DFT results

According to r2SCAN meta-GGA, ZnGa2SiAs4 in I-42m has an isochoric specific heat at 298 K of 0.342 J/(g K).
According to r2SCAN meta-GGA, LaOBr in P4/nmm has an isochoric specific heat at 298 K of 0.288 J/(g K).
At the r2SCAN+U level, iron(II) dithionate (FeS2O6) in P-1 shows an isochoric specific heat at 298 K of 0.695 J/(g K).
According to r2SCAN+U+rVV10, Cs2NiO2 in I4/mmm has an isochoric specific heat at 298 K of 0.310 J/(g K).
At the r2SCAN+U level, Fr2Ti2O5 in C2/m shows an isochoric specific heat at 298 K of 0.289 J/(g K).
At the r2SCAN meta-GGA level, RbY(SeO3)2 in Pnma shows an isochoric specific heat at 298 K of 0.458 J/(g K).
According to r2SCAN meta-GGA, CsLiF2 in C2/c has an isochoric specific heat at 298 K of 0.486 J/(g K).
At the r2SCAN+rVV10 level, CuZrF6·4H2O in P21/c shows an isochoric specific heat at 298 K of 0.886 J/(g K).
At the r2SCAN+rVV10 level, BSF in P21/m shows an isochoric specific heat at 298 K of 0.841 J/(g K).
According to r2SCAN meta-GGA, CuZnP2O7 in P-1 has an isochoric specific heat at 298 K of 0.595 J/(g K).
At the r2SCAN meta-GGA level, Tl3V5O14 in P31m shows an isochoric specific heat at 298 K of 0.382 J/(g K).
At the r2SCAN meta-GGA level, Sr2InRh3O8 in R3m shows an isochoric specific heat at 298 K of 0.375 J/(g K).
At the r2SCAN+rVV10 level, As2OS2 in P1 shows an isochoric specific heat at 298 K of 0.466 J/(g K).
According to r2SCAN meta-GGA, MgCd2O3 in P-3m1 has an isochoric specific heat at 298 K of 0.428 J/(g K).
According to r2SCAN meta-GGA, LiCu2SbS4 in I-42m has an isochoric specific heat at 298 K of 0.469 J/(g K).
At the r2SCAN meta-GGA level, Ag2P2O7 in C2/c shows an isochoric specific heat at 298 K of 0.477 J/(g K).
According to r2SCAN meta-GGA, BaBe(PO4)F in Cc has an isochoric specific heat at 298 K of 0.501 J/(g K).
At the r2SCAN meta-GGA level, NaGaSi2O6 clinopyroxene shows an isochoric specific heat at 298 K of 0.675 J/(g K).
According to r2SCAN+U, MgFeSn2O6 in P1 has an isochoric specific heat at 298 K of 0.460 J/(g K).
At the r2SCAN meta-GGA level, SrCu2O2 in I41/amd shows an isochoric specific heat at 298 K of 0.431 J/(g K).
At the r2SCAN+rVV10 level, MgHg2S3 in Imm2 shows an isochoric specific heat at 298 K of 0.263 J/(g K).
According to r2SCAN+rVV10, MgCdSn2As4 in I-4 has an isochoric specific heat at 298 K of 0.279 J/(g K).
According to r2SCAN meta-GGA, magnesium sesquicarbide (Mg2C3) in C2/m has an isochoric specific heat at 298 K of 1.01 J/(g K).
At the r2SCAN meta-GGA level, thallium metaphosphate (TlPO3) in P21/c shows an isochoric specific heat at 298 K of 0.306 J/(g K).